At the ωB97M-V//ωB97X-D3(BJ) level, gaseous Fe(NO) (name: nitrosyliron) (remark: spin-contaminated) shows a Fe 4s character of the added electron's orbital in the geometry-optimised anion of 71 %, a Fe 3d character of the added electron's orbital in the geometry-optimised anion of 23 %, a fraction of the relaxed anion's excess-electron orbital outside the occupied free-atom shells of 5 % and a √⟨r²⟩ of the excess-electron orbital at the anion's equilibrium structure of 1.9 Å.
According to ωB97M-V//ωB97X-D3(BJ), gaseous FeH (name: iron monohydride) has a Fe 4s character of the added electron's orbital in the geometry-optimised anion of 46 %, a H 1s character of the added electron's orbital in the geometry-optimised anion of 24 %, a fraction of the relaxed anion's excess-electron orbital outside the occupied free-atom shells of 28 % and a √⟨r²⟩ of the excess-electron orbital at the anion's equilibrium structure of 2.3 Å.
At the ωB97M-V//ωB97X-D3(BJ) level, gaseous FeS (name: iron monosulfide) (remark: a ground state's spin is unsure) shows a Fe 4s character of the added electron's orbital in the geometry-optimised anion of 47 %, a S 3p character of the added electron's orbital in the geometry-optimised anion of 25 %, a fraction of the relaxed anion's excess-electron orbital outside the occupied free-atom shells of 23 % and a √⟨r²⟩ of the excess-electron orbital at the anion's equilibrium structure of 2.3 Å.
According to ωB97M-V//ωB97X-D3(BJ), gaseous FeO (name: iron monoxide) (remark: spin-contaminated) has a Fe 4s character of the added electron's orbital in the geometry-optimised anion of 76 %, a Fe 3d character of the added electron's orbital in the geometry-optimised anion of 5 %, a fraction of the relaxed anion's excess-electron orbital outside the occupied free-atom shells of 17 % and a √⟨r²⟩ of the excess-electron orbital at the anion's equilibrium structure of 2.1 Å.
According to ωB97M-V//ωB97X-D3(BJ), gaseous Fe(acac) (name: (acetylacetonato)iron) has a Fe 4s character of the added electron's orbital in the geometry-optimised anion of 68 %, a Fe 3d character of the added electron's orbital in the geometry-optimised anion of 16 %, a fraction of the relaxed anion's excess-electron orbital outside the occupied free-atom shells of 11 % and a √⟨r²⟩ of the excess-electron orbital at the anion's equilibrium structure of 2.2 Å.